When gaseous PGMEA (name: 1-methoxy-2-propyl acetate) is calculated with ωB97M-V//ωB97X-D3(BJ) (remark: the ion is at best metastable), the proportion of O 2p character in the extra electron's orbital at the fragmented anion geometry is 79 %, the proportion of C 2p character in the extra electron's orbital at the fragmented anion geometry is 15 % and the r_rms of the excess-electron orbital (fragmented anion) is 1.9 Å.